DFT results

PBEsol run on tetragonal Ba2SnTiO6 (space group P4/mmm), +1.5% biaxial strain in the (110) plane finished: atomic volume = 13.7 Å³/atom
revPBE run on tetragonal NbPtAl2 (space group I-4m2), on the lattice of NbNiAl2 finished: calculated bandgap energy = 0.00 eV
PBEsol run on Cu2O (space group Pn-3m), +1.2% biaxial strain in the (111) plane finished: unit-cell parameter a = 4.251 Å, ρ = 6.193 g cm⁻³, nearest-neighbor distance averaged over all atoms = 1.840 Å, shortest bond length from O to its first coordination sphere = 1.839 Å, maximum first-shell bond length around oxygen = 1.842 Å, lattice strain perpendicular to the (111) planes = -2.309 %; vs observed: unstrained Cu2O (Pn-3m): density 6 g/cm³ (293 to 298 K); unstrained Cu2O (cuprite, Pn-3m): a = 4.27 Å (299 K)
PBEsol run on monoclinic NiZnGa4 (space group C2/m), -2.25% biaxial strain in the (001) plane finished: calculated bandgap energy = 0.00 eV
WC run on orthorhombic mercury selenide (space group Cmcm) finished: electronic density of states near the Fermi level (within about 0.2 eV) = 0.491 states/eV per atom, mean Fermi speed = 5.733 10⁵ m/s
MACE-MPA-0 (machine-learned potential) run on monoclinic Pt2Ir2SiGe3 (space group Pm) finished: frequency of the lowest Γ-point optical mode (negative values denote imaginary frequencies) = 54.17 1/cm
PBE run on hexagonal V3ReS4Se4 (space group P-6m2) finished: electronic density of states near the Fermi level (within about 0.4 eV) = 0.534 states/eV per atom, DOS spin polarization near E_F = -10.96 %, maximum local spin moment = 1.064 Bohr magnetons
HSE06@PBE run on tetragonal aluminum arsenate (space group I-4), on the lattice of AlPO4 finished: calculated direct band gap = 6.510 eV
SevenNet-l3i5 (machine-learned potential) run on monoclinic Au3Ag2In2Sb3 (space group Pm) (remark: doubtful: it relaxed to a cell whose proportions differ from the given one's by over 8%) finished: atomic volume = 23.8 Å³/atom
GFN1-xTB (tight binding) run on tetragonal ordered AlP0.75As0.25 (space group P-4m2) finished: B_0 = 69 GPa
PBEsol run on tetragonal Ba2BiNbO6 (space group P4/mmm), at 2 GPa finished: atomic volume = 15.4 Å³/atom
PBE run on tetragonal LaMnFeGe2 (space group I-4m2), +3% uniaxial strain along [110] (remark: doubtful) finished: atomic volume = 18.4 Å³/atom
vdW-DF-C09 run on TiNiAl2 (space group Pmc21) (remark: doubtful: it includes the strain energy of another functional's geometry) finished: ΔE_f = -0.33 eV atom⁻¹
PBE run on orthorhombic AuAgSn8 (space group C222), +1.5% biaxial strain in the (001) plane (remark: doubtful) finished: electronic density of states near the Fermi level (within about 0.2 eV) = 0.471 states/eV per atom
SevenNet-0 (machine-learned potential) run on tetragonal KYHf2O6 (space group P4/mmm) finished: frequency of the lowest Γ-point optical mode (negative values denote imaginary frequencies) = -148.4 1/cm
PBEsol run on cubic ordered ZnTe0.75S0.25 (space group P-43m), -2.4% biaxial strain in the (001) plane finished: frequency of the lowest Γ-point optical mode (negative values denote imaginary frequencies) = 54.46 1/cm